Computed values

[transition-state theory on r2SCAN+rVV10] amorphous Al2O3 with 7.2 OH/nm², reaction O-H* + Si(nBu)(OH)3 → O-Si(nBu)(OH)2* + H2O (Si(nBu)(OH)3 = butyltrihydroxysilane), supercell area 1.11 nm², p_gas = 10 Pa (remark: this method missed its lab check on sticking probabilities; a lower path may exist; one patch of a glass that a learned potential made; the saddle covers only part of the step; the slab has a lower form; with estimated vibrations): log10(r_net / s⁻¹) per site at 150 °C, competing reactions neglected = -0.9, log10(r_net / s⁻¹) per site at 250 °C, competing reactions neglected = 1.6, log10(r_net / s⁻¹) per site at 350 °C, competing reactions neglected = 2.2, log10(r_net / s⁻¹) per site at 450 °C, competing reactions neglected = 1.3
[transition-state theory on r2SCAN+rVV10] amorphous HfO2 with 6.7 OH/nm², reaction [C4H9O3P]H* + Hf(MeCp)2Me(OMe) → [C4H9O3P]Hf(MeCp)2(OMe)* + CH4 (Hf(MeCp)2Me(OMe) = methoxo(methyl)bis(methylcyclopentadienyl)hafnium) at a full inhibitor layer of butylphosphonic acid (bound by BuPO3H2 + OH* → PC4H10O3* + H2O; 3.3 per nm²), less one molecule per cell,, supercell area 1.19 nm², p_gas = 10 Pa (remark: not checked against measurements; an unconfirmed saddle; one patch of a glass that a learned potential made; with estimated vibrations): log10(r_net / s⁻¹) per site at 150 °C, competing reactions neglected = -0.9, log10(r_net / s⁻¹) per site at 250 °C, competing reactions neglected = -1.0, log10(r_net / s⁻¹) per site at 350 °C, competing reactions neglected = -1.0
[transition-state theory on optB88-vdW//r2SCAN+rVV10] bare Cu(111), reaction Hf(NO3)4 → HfN4O12* (with its ring open) at a full inhibitor layer of acetic acid (bound by AcOH → C2H3O2* + ½ H2; 6.7 per nm²), less one molecule per cell,, 1.48 nm² cell, gas at 10 Pa (remark: not checked against measurements; the inhibitors move aside, over an unknown barrier; the top may be a constrained point on the way into the layer; with estimated vibrations): log10(r_net / s⁻¹) per site at 150 °C, competing reactions neglected = 3.1, log10(r_net / s⁻¹) per site at 250 °C, competing reactions neglected = 2.1, log10(r_net / s⁻¹) per site at 350 °C, competing reactions neglected = -0.2
[transition-state theory on rev-vdW-DF2//r2SCAN+rVV10] clean (110) surface of molybdenum, reaction [O]* + MoCp2H2 → H* + [O]MoH(C5H5)2 (MoCp2H2 = bis(cyclopentadienyl)dihydridomolybdenum) at a full inhibitor layer of acetic acid (bound by AcOH → C2H3O* + O* + ½ H2; 3.9 per nm²), less one molecule per cell,, supercell area 1.54 nm², p_gas = 10 Pa (remark: not checked against measurements; a spectator ligand has slipped on or left its metal; from a constrained structure, not a true saddle; with estimated vibrations): log10(r_net / s⁻¹) per site at 150 °C, competing reactions neglected = -23.5, log10(r_net / s⁻¹) per site at 250 °C, competing reactions neglected = -18.0, log10(r_net / s⁻¹) per site at 350 °C, competing reactions neglected = -14.4
[transition-state theory on optB88-vdW//r2SCAN+rVV10] amorphous Si3N4 with surface densities of 4.3 NH2 and 4.3 NH per nm², reaction N-H* + Ti(NMe2)4 → N-Ti(NMe2)3* + HNMe2 (Ti(NMe2)4 = tetrakis(dimethylamido)titanium), supercell area 1.16 nm², p_gas = 10 Pa (remark: r2SCAN+rVV10 missed its lab check on sticking probabilities; its edge-sharing tetrahedra may be unusually reactive; one patch of a glass that a learned potential made; the slab has a lower form): log10(r_net / s⁻¹) per site at 150 °C, competing reactions neglected = 3.1, log10(r_net / s⁻¹) per site at 250 °C, competing reactions neglected = 1.8, log10(r_net / s⁻¹) per site at 350 °C, competing reactions neglected = 0.9, log10(r_net / s⁻¹) per site at 450 °C, competing reactions neglected = 0.2
[transition-state theory on optB88-vdW//r2SCAN+rVV10] bare TiN(100), reaction Ru(PhEt)(Et-chd) → Ru(PhEt)* + Et-chd* (Ru(PhEt)(Et-chd) = (1-ethyl-1,4-cyclohexadiene)(ethylbenzene)ruthenium) at a full inhibitor layer of butylphosphonic acid (bound by BuPO3H2 → PC4H10O3* + ½ H2; 5.6 per nm²), 1.78 nm² cell, gas at 10 Pa (remark: not checked against measurements; a structure isn't fully relaxed; a surface atom is drawn up, over an unknown barrier; from a constrained structure, not a true saddle; its electronic state is in doubt; the final products' energy is unknown; with estimated vibrations): log10(r_net / s⁻¹) per site at 150 °C, competing reactions neglected = -124.0, log10(r_net / s⁻¹) per site at 250 °C, competing reactions neglected = -100.6, log10(r_net / s⁻¹) per site at 350 °C, competing reactions neglected = -84.6
[transition-state theory on r2SCAN+rVV10] amorphous Ta2O5 with 4.7 OH/nm², reaction O-H* + MoO2Cl2 → O-MoO2Cl* + HCl at a full inhibitor layer of butylphosphonic acid (bound by BuPO3H2 + OH* → PC4H10O3* + H2O; 4.7 per nm²), less one molecule per cell,, supercell area 1.27 nm², p_gas = 10 Pa (remark: not checked against measurements; one patch of a glass that a learned potential made; the reference layer relaxed to a lower form; the slab has a lower form; with estimated vibrations): log10(r_net / s⁻¹) per site at 250 °C, competing reactions neglected = -7.2, log10(r_net / s⁻¹) per site at 400 °C, competing reactions neglected = -5.8, log10(r_net / s⁻¹) per site at 550 °C, competing reactions neglected = -4.9
[transition-state theory on HSE06-D3(BJ)//r2SCAN+rVV10] amorphous TiO2 with 4.1 OH per nm², reaction O-[C5H13O2Si]* + HfCl4 → O-HfCl3* + [C5H13O2Si]Cl* at a full inhibitor layer of trimethoxy(propyl)silane (bound by Si(nPr)(OMe)3 + H* → SiC5H13O2* + CH4O; 2.0 per nm²), less one molecule per cell,, 1.46 nm² cell, gas at 10 Pa (remark: not checked against measurements; one patch of a glass that a learned potential made; other bonds change too; the product can fall back, so it assumes a further step that takes 1 s; with estimated vibrations): log10(r_net / s⁻¹) per site at 150 °C, competing reactions neglected = -14.5, log10(r_net / s⁻¹) per site at 250 °C, competing reactions neglected = -11.7, log10(r_net / s⁻¹) per site at 350 °C, competing reactions neglected = -9.8
[transition-state theory on r2SCAN+rVV10] Mo native oxide, modeled as a-MoO3 with 4.1 OH/nm², reaction O-H* + HfCp(NMe2)3 → O-Hf(C5H5)(NMe2)2* + HNMe2 (HfCp(NMe2)3 = (cyclopentadienyl)tris(dimethylamido)hafnium), supercell area 1.46 nm², p_gas = 10 Pa (remark: this method missed its lab check on sticking probabilities; an electron probably moves on adsorption; an upper limit; no saddle was found; one patch of a glass that a learned potential made): log10(r_net / s⁻¹) per site at 150 °C, competing reactions neglected = 4.1, log10(r_net / s⁻¹) per site at 250 °C, competing reactions neglected = 4.1, log10(r_net / s⁻¹) per site at 350 °C, competing reactions neglected = 4.0, log10(r_net / s⁻¹) per site at 450 °C, competing reactions neglected = 4.0
[transition-state theory on r2SCAN+rVV10] bare W(110), reaction MoCl5 → MoCl4* + Cl* at a full inhibitor layer of 1-hexene (bound by BuCHCH2 → C6H11* + ½ H2; 3.4 per nm²), less one molecule per cell,, 1.48 nm² cell, gas at 10 Pa (remark: not checked against measurements; an unconfirmed saddle; the inhibitors move aside, over an unknown barrier; the product can fall back, so it assumes a further step that takes 1 s; with estimated vibrations): log10(r_net / s⁻¹) per site at 250 °C, competing reactions neglected = 0.8, log10(r_net / s⁻¹) per site at 400 °C, competing reactions neglected = 0.8, log10(r_net / s⁻¹) per site at 550 °C, competing reactions neglected = 0.8
[transition-state theory on ωB97M-V//r2SCAN+rVV10] monoclinic ZrO2(-111), hydroxylated (4.5 bridging OH per nm²), reaction [C2H5O]* + Ru(EtCp)2 → EtCp* + [C2H5O]Ru(EtCp) (Ru(EtCp)2 = bis(ethylcyclopentadienyl)ruthenium) at a full inhibitor layer of ethanol (bound by EtOH + OH* → C2H5O* + H2O; 4.5 per nm²), less one molecule per cell,, supercell area 1.33 nm², p_gas = 10 Pa (remark: not checked against measurements; a higher saddle may lie on the way; from a constrained structure, not a true saddle; the constraint may raise the top; the separated products may be too high; with estimated vibrations): log10(r_net / s⁻¹) per site at 150 °C, competing reactions neglected = -41.5, log10(r_net / s⁻¹) per site at 250 °C, competing reactions neglected = -33.9, log10(r_net / s⁻¹) per site at 350 °C, competing reactions neglected = -28.7
[transition-state theory on rev-vdW-DF2//r2SCAN+rVV10] Cu2O(100) with bridging OH at an areal density of 5.6/nm², standing in for copper's native oxide, reaction C6H11* + H2O → C6H12O + H* at a full inhibitor layer of 3-hexyne (bound by hexyne + H* → C6H11*; 2.8 per nm²), supercell area 1.43 nm², p_gas = 10 Pa (remark: r2SCAN+rVV10 missed its lab check on layers' densities and losses; a higher saddle may lie on the way; with estimated vibrations): log10(r_net / s⁻¹) per site at 150 °C, competing reactions neglected = -17.6, log10(r_net / s⁻¹) per site at 250 °C, competing reactions neglected = -14.1, log10(r_net / s⁻¹) per site at 350 °C, competing reactions neglected = -11.8, log10(r_net / s⁻¹) per site at 450 °C, competing reactions neglected = -10.0
[transition-state theory on rev-vdW-DF2//r2SCAN+rVV10] clean (0001) surface of ruthenium, reaction Hf(OiPr)4 → C12H27HfO4* + H* (by C-H scission; Hf(OiPr)4 = tetraisopropoxohafnium) at a full inhibitor layer of aniline (bound by aniline → C6H6N* + ½ H2; 1.9 per nm²), less one molecule per cell,, supercell area 1.57 nm², p_gas = 10 Pa (remark: not checked against measurements; assumes that the H is carried off; with estimated vibrations): log10(r_net / s⁻¹) per site at 150 °C, competing reactions neglected = 3.2, log10(r_net / s⁻¹) per site at 250 °C, competing reactions neglected = 4.0, log10(r_net / s⁻¹) per site at 350 °C, competing reactions neglected = 4.0
[transition-state theory on optB88-vdW//r2SCAN+rVV10] wurtzite CoO(0001) with 5.7 bridging OH per nm² (a model of native cobalt oxide), reaction HfCl4 → HfCl3* + Cl* at a full inhibitor layer of aniline (bound by aniline + OH* → C6H6N* + H2O; 3.6 per nm²), supercell area 1.40 nm², p_gas = 10 Pa (remark: not checked against measurements; from a constrained structure, not a true saddle; other bonds change too; the constraint may raise the top; this method nearly closes the oxide's gap; with estimated vibrations): log10(r_net / s⁻¹) per site at 150 °C, competing reactions neglected = 4.1, log10(r_net / s⁻¹) per site at 250 °C, competing reactions neglected = 4.0, log10(r_net / s⁻¹) per site at 350 °C, competing reactions neglected = 3.8
[transition-state theory on r2SCAN+rVV10] amorphous SiO2 with 4.1 OH per nm², reaction [C4H11O2Si]* + Ru(tmm)(CO)3 → [C4H11O2Si]Ru(tmm)(CO)2* + CO (Ru(tmm)(CO)3 = tricarbonyl(trimethylenemethane)ruthenium) at a full inhibitor layer of butyltrihydroxysilane (bound by Si(nBu)(OH)3 + H* → SiC4H11O2* + H2O; 2.8 per nm²), less one molecule per cell,, 1.45 nm² cell, gas at 10 Pa (remark: not checked against measurements; from a constrained structure, not a true saddle; one patch of a glass that a learned potential made; the slab has a lower form; with estimated vibrations): log10(r_net / s⁻¹) per site at 150 °C, competing reactions neglected = -16.2, log10(r_net / s⁻¹) per site at 250 °C, competing reactions neglected = -13.4, log10(r_net / s⁻¹) per site at 350 °C, competing reactions neglected = -11.5
[transition-state theory on optB88-vdW//r2SCAN+rVV10] amorphous WO3 with 4.1 OH/nm² (model of the native oxide on W), reaction Hf(NMe2)4 → Hf(NMe2)3* + NMe2* (Hf(NMe2)4 = tetrakis(dimethylamido)hafnium), supercell area 1.46 nm², p_gas = 10 Pa (remark: r2SCAN+rVV10 missed its lab check on sticking probabilities; a lower path may exist; one patch of a glass that a learned potential made; the product can fall back, so it assumes a further step that takes 1 s; with estimated vibrations): log10(r_net / s⁻¹) per site at 150 °C, competing reactions neglected = -0.6, log10(r_net / s⁻¹) per site at 250 °C, competing reactions neglected = -0.8, log10(r_net / s⁻¹) per site at 350 °C, competing reactions neglected = -3.1, log10(r_net / s⁻¹) per site at 450 °C, competing reactions neglected = -5.3
[transition-state theory on r2SCAN+rVV10] Si(100)-(2×1), with one H on each dimer atom, reaction RuCpEt(CO)2 → Ru(C5H5)Et(CO)* + CO (RuCpEt(CO)2 = dicarbonyl(cyclopentadienyl)(ethyl)ruthenium), 1.18 nm² cell, gas at 10 Pa (remark: this method missed its lab check on sticking probabilities; a lower path may exist; with estimated vibrations): log10(r_net / s⁻¹) per site at 150 °C, competing reactions neglected = -22.6, log10(r_net / s⁻¹) per site at 250 °C, competing reactions neglected = -18.3, log10(r_net / s⁻¹) per site at 350 °C, competing reactions neglected = -15.4, log10(r_net / s⁻¹) per site at 450 °C, competing reactions neglected = -13.3
[transition-state theory on r2SCAN+rVV10] clean (0001) surface of cobalt, reaction CoCp2 → C10H9Co* + H* (by C-H scission; CoCp2 = bis(cyclopentadienyl)cobalt), supercell area 0.84 nm², p_gas = 10 Pa (remark: this method missed its lab check on sticking probabilities; assumes that the H is carried off; crowded by its periodic images; the adsorbed molecule has a nearly broken bond; with estimated vibrations): log10(r_net / s⁻¹) per site at 150 °C, competing reactions neglected = 2.2, log10(r_net / s⁻¹) per site at 250 °C, competing reactions neglected = 3.9, log10(r_net / s⁻¹) per site at 350 °C, competing reactions neglected = 4.2, log10(r_net / s⁻¹) per site at 450 °C, competing reactions neglected = 4.1
[transition-state theory on HSE06-D3(BJ)//r2SCAN+rVV10] amorphous Si2N2O slab bearing NH2 (1.7 nm⁻²), OH (3.4 nm⁻²) and NH (3.4 nm⁻²), reaction N-H* + MoOCl4 → N-MoOCl3* + HCl, supercell area 1.18 nm², p_gas = 10 Pa (remark: r2SCAN+rVV10 missed its lab check on sticking probabilities; a lower path may exist; its edge-sharing tetrahedra may be unusually reactive; one patch of a glass that a learned potential made; other bonds change too; the slab has a lower form; with estimated vibrations): log10(r_net / s⁻¹) per site at 150 °C, competing reactions neglected = 0.7, log10(r_net / s⁻¹) per site at 250 °C, competing reactions neglected = 0.8, log10(r_net / s⁻¹) per site at 350 °C, competing reactions neglected = 0.5, log10(r_net / s⁻¹) per site at 450 °C, competing reactions neglected = 0.2